Simulation summary

r²SCAN+rVV10 run on In2Sr2S3 (No. 199), (310) face finished: surface energy per unit area = 0.64 J/m2
r2SCAN run on SrLaPrCo2ThO8 (P4mm), (203) surface finished: surface energy per unit area = 0.97 J/m2
r2SCAN run on MgTb2S4 (No. 227), (210) face finished: surface energy per unit area = 0.79 J/m2
r²SCAN+rVV10 run on TaOI3 (P21/m), (102) surface finished: surface energy per unit area = 0.12 J/m2
r2SCAN run on Os8HfSc3 (No. 156), (01-13) face finished: surface energy per unit area = 2.62 J/m2
r2SCAN run on W2TiC2 (No. 166), (01-18) face finished: surface energy per unit area = 2.45 J/m2
r2SCAN run on ZrAlLaSrO6 (No. 146), (11-23) face finished: surface energy per unit area = 1.33 J/m2
r²SCAN+rVV10 run on AgBa4LiNa2Te4F4 (No. 16), (102) face finished: surface energy per unit area = 0.56 J/m2
r2SCAN run on CuAl3PN5 (C2221), (151) surface (remark: may be polar) finished: surface energy per unit area = 2.62 J/m2
r2SCAN run on Sc2HfWOs4 (R-3m), (0001) surface finished: surface energy per unit area = 2.99 J/m2
r²SCAN+rVV10 run on In12Pd8IrRhLi10 (No. 216), (110) face finished: surface energy per unit area = 1.10 J/m2
r²SCAN+rVV10 run on AlGeSe4 (No. 121), (001) face finished: surface energy per unit area = 0.14 J/m2
r2SCAN run on SnNiZr (No. 62), (112) face finished: surface energy per unit area = 1.47 J/m2
r²SCAN+rVV10 run on Al2Cu2Te3Se (No. 5), (101) face finished: surface energy per unit area = 0.56 J/m2
r²SCAN+rVV10 run on A15 Nb3Ge (Pm-3n), (221) surface finished: surface energy per unit area = 2.35 J/m2
r2SCAN run on V32N3 (No. 10), (010) face finished: surface energy per unit area = 2.92 J/m2
r2SCAN run on ZnSrO2 (No. 122), (103) face finished: surface energy per unit area = 0.92 J/m2
r²SCAN+rVV10 run on Ni7AuGa16S32 (C2/m), (001) surface finished: surface energy per unit area = 0.13 J/m2
optB86b-vdW run on Al7Ge6Si3Te8 (R3m), (0001) surface finished: surface energy per unit area = 0.15 J/m2
r2SCAN run on Ir7Mg4As6 (No. 229), (211) face finished: surface energy per unit area = 1.10 J/m2
r2SCAN run on Ga6La4O15 (No. 46), (310) face finished: surface energy per unit area = 1.28 J/m2
r2SCAN run on Be4GeAs4 (No. 215), (211) face (remark: perhaps lowered by a distortion) finished: surface energy per unit area = 0.62 J/m2
r2SCAN run on L12 Pt3Pb (Pm-3m), (110) surface finished: surface energy per unit area = 1.14 J/m2
r2SCAN run on TiO2 (No. 11), (100) face finished: surface energy per unit area = 0.37 J/m2; vs lab value: TiO2 (rutile, P42/mnm): mean surface energy 2.2 J/m² (anhydrous surface)